Computed values

Calculations on N incorporated on the O sublattice next to Sc incorporated on the Zr sublattice (N_{O}–Sc_{Zr}) in monoclinic zirconium(IV) oxide (charge +1, spin 1/2, on the O site with 3 Zr at a mean 2.09 Å, about C1 symmetry, nucleus: Zr with 7 O at 2.04 to 2.29 Å, 3.11 Å from the atom with the most spin) with r²SCAN on HSE06 geometries yield a ⁹¹Zr quadrupole coupling constant CQ of -35.8 MHz and a local spin population from Voronoi analysis of 0.013 electrons.